Computed values

We ran optB88-vdW//rev-vdW-DF2 on dissociation of adsorbed cyclo[CCH(O)CH2CH2CCHCH2CH2] into cyclo[CCH(O)CH2CH2CCHCH2CH]* and H* on Ru(0001) (remark: the same calculation in rev-vdW-DF2 missed its lab check) and found that its E_a from the adsorbed reactant is 0.39 eV. We ran RPBE//rev-vdW-DF2 on the dissociation of adsorbed NHN into adsorbed N2 and H on Mo(110) and found that its E_a from the adsorbed reactant is 1.18 eV.